## ScOs2 [P63/mmc], Ti substituting for Sc, 1 in 12
optB86b-vdW results
electronic density of states near the Fermi level (within about 0.4 eV): 0.926 states/eV per atom

## MoWN [No. 109]
r2SCAN+SOC results
electronic density of states near the Fermi level (within about 0.4 eV): 0.577 states/eV per atom

## Ti3Se4Te2 [P-3m1], neutral Se vacancy (site 1 of 2), 36-atom cell
r2SCAN+D3(BJ)-ATM results
remark: doubtful
electronic density of states near the Fermi level (within about 0.4 eV): 0.498 states/eV per atom

## Hf2CSi [Pmn21], Al substituting for Si, 1 in 8
DFT (PBEsol) results
electronic density of states near the Fermi level (within about 0.4 eV): 0.436 states/eV per atom

## ordered Hf0.5Zr0.5H2 [No. 12]
RPBE results
electronic density of states near the Fermi level (within about 0.4 eV): 0.218 states/eV per atom

## VTiTa2Si8 [No. 8]
DFT (PBEsol) results
electronic density of states near the Fermi level (within about 0.4 eV): 0.473 states/eV per atom

## orthorhombic RuB2, neutral V_{B} center, 24 atoms/cell
DFT-LDA results
electronic density of states near the Fermi level (within about 0.4 eV): 0.213 states/eV per atom

## CsCl-type SiRu
DFT (PBEsol) results
electronic density of states near the Fermi level (within about 0.4 eV): 0.163 states/eV per atom

## In4As3N [No. 221]
vdW-DF-C09 results
remark: doubtful
electronic density of states near the Fermi level (within about 0.4 eV): 0.480 states/eV per atom

## ordered PdGe0.5Si0.5 [No. 31]
SCAN results
electronic density of states near the Fermi level (within about 0.4 eV): 0.261 states/eV per atom

## ordered MoP0.5As1.5 [No. 8]
DFT (PBEsol) results
electronic density of states near the Fermi level (within about 0.4 eV): 0.343 states/eV per atom

## Si2CGe [P3m1], P substituting for C (site 3 of 4), 1 in 12
rev-vdW-DF2 results
electronic density of states near the Fermi level (within about 0.4 eV): 0.190 states/eV per atom

## Sc9B3In2Sn [No. 164]
r2SCAN meta-GGA results
remark: doubtful
electronic density of states near the Fermi level (within about 0.4 eV): 0.535 states/eV per atom

## HgMg2 [No. 62]
DFT (PBEsol) results
electronic density of states near the Fermi level (within about 0.4 eV): 0.343 states/eV per atom

## SnNbS4, 2D sheet
DFT (PBEsol) results
electronic density of states near the Fermi level (within about 0.4 eV): 0.352 states/eV per atom

## C15 CuBe2
revPBE results
electronic density of states near the Fermi level (within about 0.4 eV): 0.189 states/eV per atom

## CoNiSi4 [P4/mmm], neutral Si vacancy, 24-atom cell
r2SCAN meta-GGA results
electronic density of states near the Fermi level (within about 0.4 eV): 0.287 states/eV per atom

## MoWTa [No. 107], neutral Mo_{Ta} center, 27 atoms/cell
DFT-LDA results
electronic density of states near the Fermi level (within about 0.4 eV): 0.432 states/eV per atom

## TaMoS4 [P-6m2], As substituting for S (next to 3 Ta), 25% As
rev-vdW-DF2 results
electronic density of states near the Fermi level (within about 0.4 eV): 0.281 states/eV per atom

## SnPbPCl [No. 160], Se_{P} center, 1 of 7 replaced
DFT (PBE) results
electronic density of states near the Fermi level (within about 0.4 eV): 0.141 states/eV per atom

## CoFeB2 [No. 11], Mn_{Fe} center, 12.5% Mn-doped
DFT (PBEsol) results
electronic density of states near the Fermi level (within about 0.4 eV): 0.692 states/eV per atom
spin polarisation of the electronic states near the Fermi level: -48.53 %
total spin magnetic moment of the cell: 8.964 Bohr magnetons
largest atomic spin magnetic moment: 1.573 Bohr magnetons

## Re2N [No. 194]
DFT (PBE) results
electronic density of states near the Fermi level (within about 0.4 eV): 0.379 states/eV per atom

## AlZr3N [No. 63], neutral V_{Zr} center (15-fold site), 30 atoms/cell
r2SCAN meta-GGA results
electronic density of states near the Fermi level (within about 0.4 eV): 0.569 states/eV per atom

## TaZrC2 [No. 123], neutral V_{Ta} center, 32 atoms/cell
DFT (PBE) results
electronic density of states near the Fermi level (within about 0.4 eV): 0.236 states/eV per atom